DFT results

[r2SCAN + SOC] KSH [P21/m]: valence-band spin splitting = 0.00 meV, spin-splitting parameter α of the valence band = 0.00 eV Å, spin-splitting energy ΔE (CB) = 0.00 meV, conduction-band spin-splitting coefficient α = 0.00 eV Å
[r2SCAN + SOC] orthorhombic LiCeYS4 [Imma]: valence-band spin splitting = 0.00 meV, spin-splitting parameter α of the valence band = 0.00 eV Å, spin-splitting energy ΔE (CB) = 0.00 meV, conduction-band spin-splitting coefficient α = 0.00 eV Å
[r2SCAN + SOC] rhombohedral RbNa2Au3As2 [R-3m]: valence-band spin splitting = 0.00 meV, spin-splitting parameter α of the valence band = 0.00 eV Å, spin-splitting energy ΔE (CB) = 0.00 meV, conduction-band spin-splitting coefficient α = 0.00 eV Å
[r2SCAN + SOC] tetragonal Cs2CeI2Br4 [I4/mmm]: valence-band spin splitting = 0.00 meV, spin-splitting parameter α of the valence band = 0.00 eV Å, spin-splitting energy ΔE (CB) = 0.00 meV, conduction-band spin-splitting coefficient α = 0.00 eV Å
[r2SCAN + SOC] orthorhombic Ba2ZnSnS5 [Cmc21]: valence-band spin splitting = 0.00 meV, spin-splitting energy ΔE (CB) = 0.00 meV
[r2SCAN + SOC] CaP [P-62m]: valence-band spin splitting = 0.00 meV, spin-splitting energy ΔE (CB) = 0.00 meV
[r2SCAN + SOC] triclinic C11H11NO3 [P-1]: valence-band spin splitting = 0.00 meV, spin-splitting parameter α of the valence band = 0.00 eV Å, spin-splitting energy ΔE (CB) = 0.00 meV, conduction-band spin-splitting coefficient α = 0.00 eV Å
[r2SCAN + SOC] trigonal Ba3Sr2Ca4Mg3Si6O24 [P3]: valence-band spin splitting = 2 meV, spin-splitting energy ΔE (CB) = 0.00 meV
[r2SCAN + SOC] tetragonal aluminum thiophosphate [P-42c]: valence-band spin splitting = 0.00 meV, spin-splitting energy ΔE (CB) = 0.00 meV
[r2SCAN + SOC] Pt2Ga2O7 [Fd-3m]: valence-band spin splitting = 0.00 meV, spin-splitting parameter α of the valence band = 0.00 eV Å, spin-splitting energy ΔE (CB) = 0.00 meV, conduction-band spin-splitting coefficient α = 0.00 eV Å
[r2SCAN + SOC] monoclinic Ca4HgBr8 [C2/m]: valence-band spin splitting = 0.00 meV, spin-splitting parameter α of the valence band = 0.00 eV Å, spin-splitting energy ΔE (CB) = 0.00 meV, conduction-band spin-splitting coefficient α = 0.00 eV Å
[r2SCAN + SOC] monoclinic K3NaPb2O6 [C2/m]: valence-band spin splitting = 0.00 meV, spin-splitting parameter α of the valence band = 0.00 eV Å, spin-splitting energy ΔE (CB) = 0.00 meV, conduction-band spin-splitting coefficient α = 0.00 eV Å
[r2SCAN + SOC] monoclinic Ca2TiO4 [P21/c]: valence-band spin splitting = 0.00 meV, spin-splitting parameter α of the valence band = 0.00 eV Å, spin-splitting energy ΔE (CB) = 0.00 meV, conduction-band spin-splitting coefficient α = 0.00 eV Å
[r2SCAN + SOC] TaBrCl4 [P-1]: valence-band spin splitting = 0.00 meV, spin-splitting parameter α of the valence band = 0.00 eV Å, spin-splitting energy ΔE (CB) = 0.00 meV, conduction-band spin-splitting coefficient α = 0.00 eV Å
[r2SCAN + SOC] RbGeBr2Cl [P4/mmm]: valence-band spin splitting = 0.00 meV, spin-splitting parameter α of the valence band = 0.00 eV Å, spin-splitting energy ΔE (CB) = 0.00 meV, conduction-band spin-splitting coefficient α = 0.00 eV Å
[r2SCAN + SOC] C28H36O2S4Si2 [P-1]: valence-band spin splitting = 0.00 meV, spin-splitting parameter α of the valence band = 0.00 eV Å, spin-splitting energy ΔE (CB) = 0.00 meV, conduction-band spin-splitting coefficient α = 0.00 eV Å